Computed values

Crystal; System; Functional; Remark; max(E_j − E_i) over all states i and later states j of the reaction path, including the desorbed state [eV]
hydroxylated monoclinic-phase HfO2 (-111), OH site density 2.3 per nm² terminal plus 2.3 per nm² bridging; "reaction O-H* + O-Hf(OtBu)3* → (O)2Hf(OtBu)2* + tBuOH (later ligand exchange; following O-H* + Hf(OtBu)4 → O-Hf(OtBu)3* + tBuOH; the grafted Hf is bonded to two O of the surface), 1.31 nm² cell"; HSE06-D3(BJ)//r2SCAN+rVV10; "r2SCAN+rVV10 missed its lab check on barriers; a higher saddle may lie on the way; a lower path may exist; may be largely strain; other bonds change too; the saddle may be that of another motion"; 2.19